We ran r²SCAN+rVV10 on the perovskite polymorph of CaZrO3 ((110) film, biaxial ε∥ = +2%, SG Pnma, pc axes a ≤ b) (remark: not checked against measurements) and found that its cell length a is 3.991 Å, its b-axis length is 3.991 Å, its unit-cell dimension c is 4.079 Å, its V_cell/Z is 64.91 Å³, its mean metal–anion–metal bridging angle between octahedra is 145.3 ° and its largest deviation of α, β or γ from 90° is 2.6 °.